Computed values

ordered K0.5Cs0.5Cl0.5I0.5 (#123), at p = 0.5 GPa | PBEsol | lattice constant a 5.071 Å | lattice constant c 6.786 Å | density 3.181 g/cm³ | mean distance to the nearest neighbour 3.393 Å | shortest distance from Cl to its first shell of neighbours 3.393 Å | longest distance from Cl to its first shell of neighbours 3.586 Å
Ir2TlPb2 (#164), uniaxial strain ε = -1.2% along [0001] | PBEsol | lattice constant a 4.726 Å | lattice constant c 5.518 Å | density 15.61 g/cm³ | mean distance to the nearest neighbour 2.778 Å | shortest distance from Pb to its first shell of neighbours 2.757 Å | longest distance from Pb to its first shell of neighbours 3.322 Å